{"formula": "Cu₂YMg₂Ge₂", "sg": "R3̄m", "case": "Ge-site In, substitution level 1/8", "xc": "PBEsol", "substitution energy E_sub [eV]": 0.92}
{"formula": "AgNa₂P", "sg": "Cmcm", "case": "Na-site Pb, substitution level 1/16", "xc": "r²SCAN+rVV10", "substitution energy E_sub [eV]": 1.57}
{"formula": "As₂Se₃ (arsenic triselenide)", "sg": "C2/m", "case": "As-site W (3-fold site), substitution level 1/12", "xc": "r²SCAN+rVV10", "substitution energy E_sub [eV]": 1.24}
{"formula": "CuBa₂O₄", "sg": "I4/mmm", "case": "Cu-site Au, substitution level 1/5", "xc": "PBEsol", "substitution energy E_sub [eV]": 0.42}